At the DFT-r2SCAN level, decohesion at a (10-10) layer of interstitial iron atoms in hexagonal AlN (space group P63mc, #186) (wurtzite structure, 1.62 Fe per nm² or 1 per 4 primitive cells of the plane, neutral cell, cut between atomic planes 1.79 Å apart, with Al and N outermost on both sides) shows a traction at a rigid opening displacement of 0.25 Å of 31.7 GPa, a traction at a rigid opening displacement of 0.45 Å of 37.0 GPa, a traction at a rigid opening displacement of 0.65 Å of 35.2 GPa, a traction at a rigid opening displacement of 0.9 Å of 29.1 GPa, a traction at a rigid opening displacement of 1.4 Å of 17.1 GPa and a traction at a rigid opening displacement of 2.2 Å of 5.12 GPa.
According to a mean-field microkinetic model on optB88-vdW//rev-vdW-DF2 (worse than guessing on published processes), thermal ALD of W on W(110) using WF6 and N2H4 (doses: 10 Pa for 2 s then 100 Pa for 10 s, with 5 s purges) (remark: this model missed its lab check; saturation is unsure, as dense layers rebuild the surface) has an ALD window lower temperature limit, 50–400 °C scan of 375 °C and a top of the ALD temperature window over a 50 to 400 °C sweep of 400 °C.
According to DFT (LDA), a bilayer of GaSe-type GaInS2 (S-In-Ga-S from the bottom) on PtSe2 in AbC AbbA stacking (sites lettered from the bottom, anions in capitals, strained to a common lattice) (remark: not checked against measurements) has an E_VBM − E_vac (top side) of -5.183 eV and a CBM vs. vacuum (top surface) of -4.188 eV.
At the r2SCAN ΔSCF on r2SCAN+rVV10 geometries level, a surface O atom (bonded to H and Zn, and to Zr of the adsorbate; donating an H bond to O; level with the adsorbate-free surface's top heavy atom) beside the adsorbed product of the step O-H* + Zr(NMe2)4 → O-Zr(NMe2)3* + HNMe2 on hydroxylated wurtzite ZnO(10-10) with 3.0 on-top OH, 3.0 μ-OH and 3.0 H2O per square nanometre (coverage 0.75 per nm²) (remark: its lab check passed, but had no case like this; the product may have lower forms) shows a binding energy E_b of the oxygen 1s level with respect to the vacuum level of the surface without adsorbates (calibrated to one measured line) of 535.46 eV, an O 1s CLS relative to the substrate component of 0.51 eV, an O 1s CLS in the initial-state approximation, relative to the substrate peak of -0.37 eV and an O 1s final-state shift vs. the substrate line of 0.88 eV.
At the ωB97M-V/SMD//B3LYP-D4 with 12 explicit outer waters level, the ligand exchange [Au(C2H3N3)(H2O)]⁺ + C2H3N3 → [Au(C2H3N3)2]⁺ + H2O in water (ligand, in any protonation state: 1,2,4-triazole) (remark: this method missed its lab check; the method's mean absolute error on like measurements is 2.5 log units) shows a decadic logarithm of the complexation constant at 25 °C of 6.9 and a standard Gibbs free energy change for the reaction at 25 °C of -39.4 kJ mol⁻¹.
At the r2SCAN on HSE06 geometries level, the La_Zr–Vac_O complex in baddeleyite (ZrO2) (charge +2, spin 1/2, on the O site with 3 Zr at a mean 2.09 Å, about C1 symmetry, nucleus: Zr with 6 O at 1.98 to 2.15 Å, 2.15 Å from the atom with the most spin) shows a C_Q(⁹¹Zr) of 53.1 MHz and a net unpaired spin inside the atomic Voronoi polyhedron of -0.022 electrons.
At the DFT-r2SCAN level, S diffusion along the coincidence interface of Rh(111) with TiN(001) (matched at 16:11 surface cells, rotated by 4.3°, TiN strained by 2.4% and -0.8%) (remark: this method missed its lab check; an idealized interface) shows a Q = E_f + E_m along [-101] (E_f = 0 if no defect must form) of 1.57 eV, a Q = E_f + E_m along [1-21] (E_f = 0 if no defect must form) of 1.57 eV, a change in diffusion activation energy from bulk to boundary (direction of lowest activation energy) of -0.60 eV and a minimum Q_gb plus segregation energy, relative to lattice diffusion of -1.78 eV.
At the ωB97M-V/SMD//B3LYP-D4 level, the hydrolytic Si–O bond scission of Si(OH)2–O in cyclic Si(OH)2O(SiH2O)3 (cluster model for SiO2), aided by NH3, in water (3 further explicit waters, etchant at 1 mol/L, associative path) (remark: this method missed its lab check; the change with temperature is unreliable) shows an activation free energy at 80 °C (largest rise from the reactants or any earlier minimum) of 75.0 kJ mol⁻¹ and a log10 of the Eyring rate constant per bond (s⁻¹) at 80 °C and 1 M etchant of 1.8.